## c-Si, interstitial vanadium atom, charge +1, spin 2, about D2d symmetry, nucleus: Si with 4 Si at 2.35 to 2.36 Å, 6.1 Å from the atom with the most spin, mean of 8 alike
DD-PBE0 on HSE06 geometries results
remark: the ground state is unsure
spin density integrated over the atom's Voronoi cell: 0.008 electrons